When orthorhombic La2Ir5Ga4 (space group Fmmm) is calculated with DFT (r2SCAN), the interband part of Im ε(ω) at a photon energy of 3 eV is 11 and the interband part of Im ε(ω) at a photon energy of 5 eV is 6.8.
We ran DFT (r2SCAN) on SrAlGe (space group P-6m2) and found that its interband part of Im ε(ω) at a photon energy of 0.5 eV is 0.00, its interband part of Im ε(ω) at a photon energy of 0.75 eV is 0.85, its interband part of Im ε(ω) at a photon energy of 1 eV is 20, its interband part of Im ε(ω) at a photon energy of 1.25 eV is 10, its interband part of Im ε(ω) at a photon energy of 1.5 eV is 5.9 and its interband part of Im ε(ω) at a photon energy of 2 eV is 6.7.
We ran r2SCAN+rVV10 on FrInTe (space group Cmcm) and found that its interband part of Im ε(ω) at a photon energy of 0.5 eV is 8.3, its interband part of Im ε(ω) at a photon energy of 0.75 eV is 8.7, its interband part of Im ε(ω) at a photon energy of 1 eV is 7.1, its interband part of Im ε(ω) at a photon energy of 1.25 eV is 2.3, its interband part of Im ε(ω) at a photon energy of 1.5 eV is 1.3 and its interband part of Im ε(ω) at a photon energy of 2 eV is 1.5.
When orthorhombic Ba6Au5As (space group Immm) is calculated with DFT (r2SCAN), the interband part of Im ε(ω) at a photon energy of 3 eV is 4.2 and the interband part of Im ε(ω) at a photon energy of 5 eV is 5.5.